DFT results

Formula, Case, Functional, Remark, Result
adsorbate-free hexagonal La2O3(0001), "Cl atom (in Cl3Si; bonded to Si, and to La of the surface; one of 3 alike) of reacted SiCl4 (split into Cl3Si (on La and O) and Cl (on La)), coverage 0.83 per nm²", r2SCAN+rVV10, other products may be lower, d(Cl–Si) 2.04 Å; length of the Cl-La bond to the substrate 3.47 Å; height relative to the topmost heavy atom of the surface before adsorption 2.8 Å
clean (101) face of TiO2 in the anatase structure, "Cl atom (in Cl3Si; bonded to Si, and to Ti of the surface; one of 2 alike) of reacted SiCl4 (split into Cl3Si (on O and Ti) and Cl (on Ti)), coverage 0.86 per nm²", r2SCAN+rVV10, other products may be lower, d(Cl–Si) 2.07 Å; length of the Cl-Ti bond to the substrate 2.83 Å; height relative to the topmost heavy atom of the surface before adsorption 1.7 Å